| Compound | Symmetry | Case | Method | Remark | Result | measured |
|---|---|---|---|---|---|---|
| Al₂Mo₃TaW₂ | I4mm | - | MACE-MPA-0 (machine-learned potential) | - | volume per atom 16 A^3/atom | - |
| Al₂InMgSr | Imm2 | neutral Al on the Mg site, 25 atoms per supercell | DFT-r2SCAN | - | average outward movement of the atoms coordinating the defect site -0.020 Å; maximum host-atom displacement Δr_max 0.073 Å | - |
| cubic Laves phase Cr₂Ta | - | - | DFT-PBEsol | - | electronic DOS in a window of about ±0.4 eV centered on the Fermi energy 1.056 states/eV per atom | - |
| AlMg₃Sr₄ | P4/mmm | - | DFT-r2SCAN | - | cell length a 4.100 Å; lattice constant c 16.79 Å | - |
| Mg3RhPd2Ga3 | P-62m | Li substituting for Mg, 1 in 9 | DFT-PBEsol | - | energy of substitution 0.2 eV | - |
| ordered Y₂PTe₀.₅Se₀.₅ | C2/m | - | DFT-PBEsol | - | E_f -1.7 eV per atom | - |
| CNb₂SSe | P3m1 | ultrathin sheet, 2 monolayers | rVV10 | - | cleavage energy 0.5 J/m2 | - |
| ordered In₀.₅Al₀.₅P₀.₂₅As₀.₇₅ | Amm2 | neutral As-site vacancy (site 1 of 2), vs. pure elements, 32 atoms/cell | mBEEF | doubtful: it includes the strain energy of another functional's geometry | formation energy 3.5 eV | - |
| beta-vanadium(V) oxide | P2₁/m | - | rev-vdW-DF2 | - | E_f -2.4 eV per atom | V2O5 (Pmmn): formation enthalpy = -373 kcal/mol (298 K) |
| ScHfN2 | R-3m | neutral Hf vacancy, 28-atom cell, from the pure elements | AM05 | doubtful: it includes the strain energy of another functional's geometry | formation energy 4.2 eV | - |
| Hf3TaFe4 | P4/mmm | (110) surface, 6.5 Å film | DFT-r2SCAN | - | WF 4.5 eV | - |
| VPt4 | I4/m | (101) surface, 9.8 Å film | r2SCAN+SOC | - | WF 5.1 eV | - |
| Al₅Ni₂Pt₂Rh | P4/mmm | (1 1 0) slab, 4.2-Å-thick slab | DFT-PBEsol | - | WF 4.9 eV | - |
| C₈Hf₂Nb₂Ta₃Ti | P1 | - | r2SCAN+SOC | doubtful: it includes the strain energy of another functional's geometry | energy of mixing ΔE_mix (reference states: HfNbTi₂C₄ and HfNbTa₂C₄, both in space group C2/m) -13.02 meV/atom | - |
| ordered Pd₅AuSb₀.₅As₀.₅ | I4/mmm | - | DFT-PBEsol | - | volume per atom 16 A^3/atom | - |
| silver chromium thiophosphate (AgCrP₂S₆) | P2/c | ultrathin sheet, number of layers: 1 | DFT-HSE06 | not the ground state | electron effective mass m* 1.05 m_e | - |